Simulation summary

Crystal & Symmetry & Functional & Remark & Magnetic moment [μB/atom] \\
\hline
GaCsI$_{3}$ & Pm$\bar{3}$m & r2SCAN+rVV10 & - & 0.00 \\
gamma-In2Se3 & P61 & r2SCAN+rVV10 & - & 0.00 \\
BeLiAsO$_{3}$ & P$\bar{1}$ & hybrid DFT (HSE06) & - & 0.00 \\
La$_{2}$SrO$_{4}$ & Pm & DFT (r2SCAN) & - & 0.00 \\
SnClF & Pnma & r2SCAN+rVV10 & - & 0.00 \\
BaCuBSe3 & Pmn21 & DFT (r2SCAN) & - & 0.00 \\
Li2O2·2H2O & Immm & DFT (r2SCAN) & - & 0.00 \\
Li3Mn2FeO6 & C2/m & r2SCAN+U+rVV10 & - & 0.00 \\
Cs2CuPdF6 & I4/mmm & r2SCAN+rVV10 & - & 0.00 \\
TlAgHfSe3 & Cmcm & DFT (r2SCAN) & - & 0.00 \\
ArFeF$_{4}$ & P2$_{1}$/c & r2SCAN+rVV10 & - & 0.00 \\
MoMgNaF$_{6}$ & P$\bar{3}$1c & r2SCAN+U & the magnetic order is undecided & 0.33 \\